DFT results

When Cr1 N4 V2 W1 [No. 187] (P-6m2 chemical order, 9% hetero-pairs) is calculated with SevenNet-0 (machine-learned potential), the formation energy is -0.72 eV per atom.
When Ba2 Ga1 Mg4 Sn3 [No. 115] is calculated with r2SCAN meta-GGA, the formation energy is -0.52 eV per atom.
We ran HSE06 hybrid DFT on Sr2CoNbO6 [Fm-3m] and found that its formation energy is -2.67 eV per atom.
When ordered Sn<sub>0.5</sub>Si<sub>0.5</sub>O<sub>2</sub> [No. 65] is calculated with RPA@r2SCAN, the formation energy is -2.30 eV per atom.
We ran r2SCAN meta-GGA on Al4 Fe1 Ge2 Sc2 [No. 139] and found that its formation energy is -0.53 eV per atom.
We ran r2SCAN meta-GGA on Au4 B1 [No. 166] and found that its formation energy is 0.28 eV per atom.
When Fe1 Mn3 Pt4 [No. 10] is calculated with DFT (PBEsol), the formation energy is -0.22 eV per atom.
We ran MACE-MPA-0 (machine-learned potential) on Al1 B1 N2 [No. 187] (remark: doubtful: it includes the strain energy of another functional's geometry) and found that its formation energy is -0.43 eV per atom.
We ran HSE06 hybrid DFT on Ag3 K1 Rb2 Sb2 [No. 166] (remark: doubtful: it includes the strain energy of another functional's geometry) and found that its formation energy is -0.38 eV per atom.
We ran AM05 on LiAg2TaSe4 [P-42m] and found that its formation energy is -0.54 eV per atom.
We ran vdW-DF3-opt1 on La2 Pt1 [No. 166] and found that its formation energy is -0.73 eV per atom.
We ran DFT (PBEsol) on Zr4MoGe3 [I4/mcm] and found that its formation energy is -0.78 eV per atom.
We ran HSE06+D3(BJ) on Nb2 S1 Se7 Ta2 [No. 156] (remark: doubtful: it includes the strain energy of another functional's geometry) and found that its formation energy is -0.93 eV per atom.
We ran rMS-RPBEl on Au1 Ru1 Ta4 [No. 123] and found that its formation energy is -0.10 eV per atom.
When S1 Se5 Ti1 Zr2 [No. 156] is calculated with rev-vdW-DF2, the formation energy is -1.34 eV per atom.
When PbAl2ZrO6 [R32] is calculated with RPA@r2SCAN, the formation energy is -2.81 eV per atom.
When H8 Sn1 Sr2 [No. 12] is calculated with DFT (PBEsol), the formation energy is -0.14 eV per atom.
When Co1 Fe1 Pt2 [No. 47] is calculated with DFT (PBEsol), the formation energy is -0.14 eV per atom.
When CoCu7 [P-6m2] is calculated with r2SCAN meta-GGA, the formation energy is 0.10 eV per atom.
We ran mBEEF on BaSn [P63/mmc] and found that its formation energy is -0.59 eV per atom.
We ran DFT (PBEsol) on Co1 I1 O6 Rb1 [No. 149] and found that its formation energy is -0.92 eV per atom.
When Ag2 Ge1 Hg1 S2 Se2 [No. 42] is calculated with DFT (PBEsol), the formation energy is -0.20 eV per atom.
We ran r2SCAN meta-GGA on Ni1 Pd1 Sc2 [No. 123] and found that its formation energy is -0.70 eV per atom.
We ran rev-vdW-DF2 on In1 Sb4 Te7 [No. 164] and found that its formation energy is -0.15 eV per atom.